Q: What does DD-PBE0 on HSE06 geometries give for a nitrogen self-interstitial in gallium(III) nitride (charge +2, spin 1/2, about C1 symmetry, nucleus: N with 1 N at 1.18 Å and 2 Ga at 2.05 Å, part of the defect, 1.18 Å from the atom with the most spin)?
A: The ¹⁴N Fermi contact hyperfine constant is -0.58 MHz, the ¹⁴N anisotropic hyperfine constant b (A∥ = a + 2b) is 16.0 MHz, the C_Q(¹⁴N) is 4.78 MHz and the spin density integrated over the atom's Voronoi cell is 0.253 electrons.

Q: What does HSE06 give for a magnesium substitutional on silicon in β-trisilicon tetranitride (space group P63/m) (charge 0, spin 1, about Cs symmetry, nucleus: N with 2 Si at 1.73 Å and 1 Mg at 2.02 Å, 3.09 Å from the atom with the most spin)?
A: The ¹⁴N Fermi contact hyperfine constant is 10.5 MHz, the ¹⁴N anisotropic hyperfine constant b (A∥ = a + 2b) is 16.8 MHz, the C_Q(¹⁴N) is 4.48 MHz, the asymmetry parameter η is 0.70, the spin density integrated over the atom's Voronoi cell is 0.708 electrons and the s-orbital spin population in the atom's PAW sphere is 0.016 electrons.

Task: estimate the r²SCAN on HSE06 geometries result for an aluminum-on-nitrogen antisite defect in aluminium nitride (charge -1, spin 1/2, about Cs symmetry, nucleus: N with 4 Al at 1.84 to 1.90 Å, 3.21 Å from the atom with the most spin, mean of 2 alike) (remark: in a test radical the isotropic part was over 25% off the all-electron value).
Answer: ¹⁴N Fermi contact hyperfine constant 3.92 MHz and ¹⁴N anisotropic hyperfine constant b (A∥ = a + 2b) 0.71 MHz